{"compound": "La4RuIr", "space_group": "Cmmm, #65", "method": "r2SCAN meta-GGA", "states at the Fermi level per eV per atom of its element (La 5d)": 0.68, "states at the Fermi level per eV per atom of its element (La 4f)": 0.062, "states at the Fermi level per eV per atom of its element (Ru 4d)": 0.14, "states at the Fermi level per eV per atom of its element (Ir 5d)": 0.11}
{"compound": "Mg3Ag4Al", "space_group": "I4/mmm", "method": "r2SCAN meta-GGA", "states at the Fermi level per eV per atom of its element (Ag 4d)": 0.027, "states at the Fermi level per eV per atom of its element (Al 3p)": 0.37}
{"compound": "CsNiNp2S4", "space_group": "Cmcm, #63", "method": "r2SCAN meta-GGA", "states at the Fermi level per eV per atom of its element (Ni 3d)": 1.08, "states at the Fermi level per eV per atom of its element (Np 6d)": 0.10, "states at the Fermi level per eV per atom of its element (Np 5f)": 0.46, "states at the Fermi level per eV per atom of its element (S 3p)": 0.11}
{"compound": "Cs3KPu2Br9", "space_group": "P-1", "method": "r2SCAN+U", "states at the Fermi level per eV per atom of its element (Pu 6d)": 0.022, "states at the Fermi level per eV per atom of its element (Pu 5f)": 3.30, "states at the Fermi level per eV per atom of its element (Br 4p)": 0.028}
{"compound": "Nb2IrPd2", "space_group": "Immm", "method": "r2SCAN meta-GGA", "states at the Fermi level per eV per atom of its element (Nb 4d)": 1.16, "states at the Fermi level per eV per atom of its element (Ir 5d)": 0.53, "states at the Fermi level per eV per atom of its element (Pd 4d)": 0.32}
{"compound": "Y4PtPS2", "space_group": "P2/m, #10", "method": "r2SCAN meta-GGA", "states at the Fermi level per eV per atom of its element (Y 4d)": 0.79, "states at the Fermi level per eV per atom of its element (Pt 5d)": 0.17, "states at the Fermi level per eV per atom of its element (P 3p)": 0.086, "states at the Fermi level per eV per atom of its element (S 3p)": 0.051}
{"compound": "AgNiPd2O6", "space_group": "C2/m, #12", "method": "r2SCAN+U", "states at the Fermi level per eV per atom of its element (Ag 4d)": 0.096, "states at the Fermi level per eV per atom of its element (Ni 3d)": 0.062, "states at the Fermi level per eV per atom of its element (Pd 4d)": 0.012, "states at the Fermi level per eV per atom of its element (O 2p)": 0.033}
{"compound": "NiGe14Si17", "space_group": "Pm", "method": "r2SCAN meta-GGA", "states at the Fermi level per eV per atom of its element (Ni 3d)": 0.40, "states at the Fermi level per eV per atom of its element (Ge 4s)": 0.008, "states at the Fermi level per eV per atom of its element (Ge 4p)": 0.049, "states at the Fermi level per eV per atom of its element (Si 3p)": 0.042}